Within HSEsol, the V4Mo5 (110) surface [I4/mmm] (19.4 Å film) is found to have a work function of 4.79 eV.

The (10-11) surface of Ta6NbCo6 [R-3m] (12.6 Å film) was studied in r²SCAN, where its density of states within about 0.2 eV of the Fermi level equals 1.116 states/eV per atom.

Within PBEsol, the (11-20) surface of CoPd2Ni [R3m] (5.3 Å film) is found to have a work function of 4.74 eV.

Within HSE06, the (10-10) surface of NiAgCu4 [P-3m1] (9.0 Å film) is found to have a density of states within about 0.2 eV of the Fermi level of 0.231 states/eV per atom, a spin polarisation near the Fermi level of -4.08 % and a largest spin moment on one atom of 0.960 μB.

NbSnS2Se2 [C2/m] was studied in HSE06+D3(BJ) (remark: doubtful: it includes the strain energy of another functional's geometry), where its formation energy equals -0.69 eV/atom.

Within HSE06, MgAl2GeN4 [Pm] is found to have a calculated widest gap near the Fermi level of 3.672 eV and a calculated gap between filled and empty levels of 3.672 eV.

A bromine-on-tellurium substitution (3-fold site) in Chevrel-phase Mo3Te4 (1 in 16) was studied in PBEsol, where its substitution energy equals -0.73 eV.

the Co2NiAl4 (11-20) surface [R3m] (4.1 Å film) was studied in HSE06, where its calculated band gap equals 0.00 eV.